First-principles data

formula & symmetry & method & result \\
\hline
Ti3Rh2Cu & Cmmm & DFT-r2SCAN & Ti 3d contribution to N(E$_{F}$) in states per eV per Ti atom 0.92; Rh 4d contribution to N(E$_{F}$) in states per eV per Rh atom 0.46; Cu 3d contribution to N(E$_{F}$) in states per eV per Cu atom 0.098 \\
C$_{14}$H$_{42}$CdN$_{4}$O$_{16}$ & C2 & r²SCAN+rVV10 & effective mass of electrons 2.40 m₀ \\